Computed values

* double perovskite AlO6Sr2Ta (Fm-3m, No. 225): r2SCAN net magnetic moment μ 0.00 Bohr magnetons per atom
* CuHg2InS4 (I-42m), temperature: 300, mass of: Hg, mass: 89.0: Boltzmann equation in the hybrid HSE06, with Hg's mass set to 89 κC/(κP + κC) at room temperature (phonon BTE, HSE06, mass substitution on one element) 4.90 %, four-phonon scattering fraction for heat-carrying phonons at room temperature (BTE, HSE06, one element's mass changed) 36.8 %, 50% heat accumulation mean free path Λ50 at room temperature from the Boltzmann transport equation (HSE06, mass substitution on one element) 82.7 nm, a-axis lattice thermal conductivity at room temperature (BTE, HSE06, atomic mass of one element modified) 3.20 W m⁻¹ K⁻¹, κph,b (300 K, HSE06 BTE, modified mass for one atomic species) 3.20 W m⁻¹ K⁻¹, lattice thermal conductivity along the c axis at room temperature (BTE, HSE06) with the atomic mass of one element altered 2.90 W m⁻¹ K⁻¹
* CrIn3Mg2S8 (R-3m, No. 166): HSE06, on the structure from r2SCAN, of the electrons alone, at long wavelengths Δn 0.074, refractive index 2.399
* Co4GeMn3 (01-12) (R-3m, No. 166): r2SCAN surface energy γ 2.42 J/m²